First-principles data

[transition-state theory on HSE06-D3(BJ)//r²SCAN+rVV10] non-crystalline Al2O3 with 7.2 surface OH groups per square nanometer, reaction Mo(CO)6 → Mo(CO)5* + CO at a full inhibitor layer of butyl(dimethylamino)dimethylsilane (bound by SiMe2(nBu)(NMe2) + H* → SiC6H15* + C2H7N; 2.7 per nm²), 1.11 nm² surface unit cell, gas-phase pressure of 10 Pa (remark: not checked against measurements; from a constrained structure, not a true saddle; one patch of a glass that a learned potential made; the final products' energy is unknown; the slab has a lower form; with estimated vibrations): log10(net TOF / s⁻¹) at 150 °C, without competing reactions = -68.4, log10(net TOF / s⁻¹) at 250 °C, without competing reactions = -55.4, log10(net TOF / s⁻¹) at 350 °C, without competing reactions = -46.5
[r²SCAN+rVV10] regular Si-Si bond near the SiO2/strained-Si0.5Ge0.5(001) interface (lattice-matched in plane to Si), 1.6 Å into the Si0.5Ge0.5 from interface 1, total charge 0, reaction: Si-Si + H2 → Si-H + H-Si (remark: one path at one site in one model; not checked against measurements): energy at the top of the minimum-energy path relative to the unreacted neutral site and isolated H2 = 2.24 eV, ΔE_FS vs. neutral site + H2(g) = 0.70 eV
[HSE06 on r²SCAN+rVV10 geometries] Ga-doped layered hexagonal Al0.67Sc0.33N (8.33% of cation sites, layers held flat), in-plane lattice fixed to that of wurtzite (0001) at +2% biaxial strain, one Al28Sc16Ga4N48 special quasirandom structure (remark: not checked against measurements): highest occupied level with respect to that of the wurtzite film, using the anions for alignment = 1.03 eV, ΔE_c (conduction-band edge minus that of the wurtzite film, anion-referenced) = -0.35 eV
[r²SCAN+rVV10] Sr/Ta co-substituted Pca2₁ ZrO2 (Sr on 3.12% of cation sites, Ta on 6.25% of cation sites), zero stress, single Zr29Ta2SrO64 SQS, single domain, axis 1 ∥ long axis, axis 3 ∥ P (fluorite reference) (remark: not checked against measurements): d33 = -2.7 pm/V, d31 = -3.1 pm/V, d32 = -2.9 pm/V, d15 = -2.7 pm/V, d24 = 9.2 pm/V, film piezoelectric modulus d33,f under substrate clamping, along c = -4.67 pm/V
[GGA-PBEsol] Al_ad on Sc-terminated ScAl(111) (CsCl prototype), bulk-truncated surface, most stable termination (remark: not checked against measurements; this ideal face wouldn't be stable in equilibrium): effective formation energy at 300 °C relative to the stoichiometric bulk crystal = -0.15 eV
[rev-vdW-DF2] reaction 3 Ir(EtCp)(cod)(g) + 5 SiH4(g) → Ir3Si5(s) + 3 cyclo[C(CHCH3)CHCHCHCH](g) + 3 CHCCCH(g) + 6 C2H2(g) + 41/2 H2(g), cod: 1,5-cyclooctadiene (remark: this method missed its lab check, putting depositions too far uphill): ZPE-uncorrected reaction energy (electronic energies only) = 26.43 eV, ΔG_rxn (200 °C, each gas at 1 bar) = 5.66 eV, ΔG_rxn (300 °C, each gas at 1 bar) = 2.07 eV, ΔG_rxn (400 °C, each gas at 1 bar) = -1.59 eV
[r²SCAN+rVV10] Si0.5Ge0.5(100)-(2×1), with one Cl on each dimer atom, etch step Cl2(g) → 2 Cl (together on the site's own Si), with the surface's Ge-Si (the named bond) and Si-Cl parted (the first reaction of Cl2 near the Si-Ge back bond of (*Ge)(*Si)SiCl2; once the site has reacted with 1 Cl2), 1.22 nm² cell (remark: not checked against measurements; includes the strain of a crowded layer; one random arrangement of the alloy): adsorption energy E_ads prior to reaction, with negative values for exothermic adsorption = -0.21 eV, energy change from the separated reactants to the product = -2.21 eV
[r²SCAN molecular dynamics] F-terminated Si(100)-(2×1) (one F per dimer atom), one impact of a neutral 25 eV Ar atom, incident along the normal, aimed at a point 0.1 Å from the highest atom, which is F, on a line that passes 0.11 Å from F 1.5 Å above the top and 0.60 Å from Si at the top, slab at 0 K, at the moment of the greatest force on the projectile (remark: one trajectory, not a mean): force acting on the projectile = 32.2 eV/Å, r_NN(projectile–F) = 1.52 Å, instantaneous penetration depth of the projectile from the topmost host atom (negative above it) = -2.70 Å, E_k(projectile) = 7.23 eV
[scalar-relativistic r²SCAN] Ne + Co system (two neutral atoms in free space), minimum-energy electronic state among those found: E_HOMO at R = 1 Å = -3.88 eV, E_HOMO at R = 1.1 Å = -3.77 eV, E_HOMO at R = 1.2 Å = -3.95 eV, E_HOMO at R = 1.3 Å = -3.94 eV, E_HOMO at R = 1.4 Å = -3.91 eV, E_HOMO at R = 1.5 Å = -4.02 eV
[rev-vdW-DF2] adsorbate reaction HI* + Cl* ⟶ HCl* + I* on the (0001) surface of ruthenium: breaking I-H bond distance at the TS = 1.88 Å, d_TS(H-Cl), forming bond = 1.69 Å, absolute value of the transition-state imaginary frequency, frozen slab = 366 cm^-1, net Bader charge of the adsorbate at the transition state = -0.31 e, zero-point energy correction to the forward activation energy = -0.06 eV
[harmonic transition-state theory on rev-vdW-DF2] reaction CH2OH* → CH2* + OH* on Si/Ti-terminated C54-TiSi2(131) (axes a < b < c) (remark: this method missed its lab check on barriers): log10 of the forward rate constant in s⁻¹ at 200 °C = 9.1, log10 of the forward rate constant in s⁻¹ at 300 °C = 9.8, log10 of the forward rate constant in s⁻¹ at 400 °C = 10.3, base-10 logarithm of the per-site reverse rate constant in s⁻¹ at 300 °C and unit coverages = -6.2
[transition-state theory on optB88-vdW//r²SCAN+rVV10] amorphous Si3N4 with 4.3 NH2 and 4.3 NH per nm², reaction [CH3O3S]* + MoCl5 → Cl* + [CH3O3S]MoCl4 at a full inhibitor layer of methanesulfonic acid (bound by MeSO3H + NH2* → CH3SO3* + NH3; 3.4 per nm²), 1.16 nm² cell, gas at 10 Pa (remark: not checked against measurements; its edge-sharing tetrahedra may be unusually reactive; one patch of a glass that a learned potential made; the slab has a lower form; with estimated vibrations): lg(k/s⁻¹) for the reaction starting from the adsorbed state, 400 °C = -3.2
[r²SCAN] a-InGaZnO (In:Ga:Zn = 1:1:2), O atom (neighbours Zn at 1.94 Å (which has 3 O), Ga at 1.97 Å (4 O), Zn at 2.00 Å (4 O), Zn at 2.06 Å (4 O); 2.47 Å from the defect) at an O vacancy (charge +1; the missing O was bonded to 2 In and 2 Zn; nearest metals Zn at 1.8 Å, In at 2.2 Å, In at 2.5 Å, Zn at 2.6 Å and Ga at 3.3 Å) (remark: a learned potential made the glass; this form is never the stable one in HSE06): site-projected s spin magnetisation (PAW sphere) = 0.006 electrons, spin-up minus spin-down p occupancy of the atom's PAW sphere = 0.032 electrons
[r²SCAN ΔSCF on r²SCAN+rVV10 geometries] α-cristobalite SiO2(101) with 4.9 single silanols per nm², O atom (in Cl2HfO; bonded to Hf; accepting an H bond from O) of the adsorbed product of the step O-HfCl3* + O → O-HfOCl2* + Cl (earlier: HfCl4 binds at O-H and loses Cl as HCl), coverage 0.61 per nm² (remark: its lab check passed, but had no case like this; the product may have lower forms; less sure, as electrons probably drifted into a level that the hole pulls down; about the mean of a spin-split line): O 1s binding energy (referenced to the vacuum level of the adsorbate-free surface, calibrated to one measured line) = 536.73 eV, binding energy offset of the oxygen 1s photoemission peak from the substrate's own peak = -1.25 eV, O 1s core-level shift from the substrate line (final-state part only) = -1.92 eV
[r²SCAN+rVV10] Nb single atom on defective free-standing 1H-WSe2 monolayer with one missing W atom, landing site when arriving from above: q_Bader(Nb) = 1.23 e, Hirshfeld atomic spin moment, Nb = 1.80 Bohr magnetons, total magnetisation = 1 Bohr magnetons, minimum Nb–Se distance = 2.40 Å
[PBE0-D3(BJ)] the gas-phase reaction MoCpEt(CO)3 + H2 → MoCpH(CO)3 + C2H6 (remark: not checked against measurements; oxidative addition wasn't searched): one-step activation enthalpy at 298 K relative to the separated reactants = 181.6 kJ mol⁻¹, Eyring activation entropy of one step at 298 K and 1 bar, with separated reactants as reference = -101 J/(mol K)
[ωB97M-V//r²SCAN+rVV10] hydroxylated monoclinic ZrO2(-111) facet bearing 4.5 bridging OH groups per square nanometer, reaction O-[C4H12NSi]* + Hf(NMe2)4 → O-Hf(NMe2)3* + [C4H12NSi]NMe2* (Hf(NMe2)4 = tetrakis(dimethylamido)hafnium) at a full inhibitor layer of bis(dimethylamino)dimethylsilane (bound by SiMe2(NMe2)2 + H* → SiC4H12N* + C2H7N; 2.3 per nm²), less one molecule per cell,, 1.33 nm² surface unit cell (remark: not checked against measurements): reaction energy before product desorption, relative to the separated reactants = 0.21 eV
[HSE06-D3//r²SCAN+rVV10] CoCp(CO)2 adsorbed on amorphous InGaZnO4 with 6.9 OH per nm², coverage 0.86 per nm², intact (remark: not checked against measurements; one small patch, and a learned potential made the glass; the surface is metastable, as it has a lower form): adsorption energy, negative when adsorption is favourable = -0.91 eV
[HSE06 on r²SCAN+rVV10 geometries] wurtzite AlN with In on 33.3% of the cation sites, (0001) film at -1% biaxial strain, one quasi-random Al32In16N48 cell, uniform polarization reversal through the layered hexagonal structure: theoretical energy band gap (at the transition state) = 3.11 eV
[HSE] H interstitial at SiO2/polar GaN interfaces, SiO2 side of interface 2 between N-polar GaN(000-1) and amorphous SiO2, depth 0.1 Å, coordinated by 1 N in the +1 charge state and 1 Si in the -1 state (remark: one site in one model; a metastable level; the H stays a proton, with its electrons on the stack's own atoms; this method missed its lab check): ε(0/-1) − E_VBM, GaN = 2.75 eV, E_C − E_t (0/-1, GaN) = 0.46 eV, E_t − E_v (0/-1), a-SiO2 = 3.80 eV, E_CBM(a-SiO2) − ε(0/-1) = 3.67 eV
[harmonic transition-state theory on RPBE//rev-vdW-DF2] CH3C(C)NC* fragmentation step giving CH3CC* + CN* on an Ni(111) slab: log10 of the forward rate constant in s⁻¹ at 200 °C = 0.3, log10 of the forward rate constant in s⁻¹ at 300 °C = 2.6, log10 of the forward rate constant in s⁻¹ at 400 °C = 4.2, base-10 logarithm of the per-site reverse rate constant in s⁻¹ at 300 °C and unit coverages = 4.6
[HSE06 on r²SCAN geometries] a-In-Zn-O (cation ratio In:Zn = 1:3), Zn atom (bonded to 4 O; 2.99 Å from the defect) at interstitial H (charge -1; as H on metal; nearest metals Zn at 1.7 Å, Zn at 1.8 Å, In at 2.7 Å, Zn at 2.7 Å and Zn at 2.9 Å) (remark: such values missed their lab check; a learned potential made the glass; usually not the lowest form at this charge): ⁶⁷Zn quadrupole coupling constant (C_Q) = -19.5 MHz
[ωB97M-V/SMD//B3LYP-D4] reaction of the OH⁻ anion with Si(OH)F2–OSi(OH)3 (model compound for SiO2) that cleaves the Si–O linkage in water, 3 added explicit waters, c(etchant) = 1 mol/L, along the associative path (remark: this method missed its lab check): gas-phase electronic contribution to ΔG‡ at 25 °C = 57.9 kJ mol⁻¹, contribution of implicit solvation to the free energy of activation at 25 °C = 16.2 kJ mol⁻¹, ΔZPVE term in ΔG‡ (25 °C) = -10.2 kJ mol⁻¹, thermal correction to ΔH‡ at 25 °C (ZPE not included) = 1.0 kJ mol⁻¹, entropy term (-TΔS) of the free energy barrier at 25 °C = -5.0 kJ mol⁻¹
[HSE] Pt2Al3 in P-3m1, #164 (remark: not checked against measurements): S_F, summed over both spins = 17.9 Å⁻², Fermi velocity averaged over the Fermi surface = 12.0 ×10⁵ m/s, Fermi-level DOS per atom = 0.151 states/(eV atom)